DFT results

We ran r²SCAN on NdScSb [No. 139] (remark: 4f moments left out) and found that its largest atomic moment is 0.53 μB, its magnetisation is 0.00 T, its size of the spin polarisation at Fermi level is 0.00 % and its lead of parallel spins over the best other order is -9 meV per magnetic atom.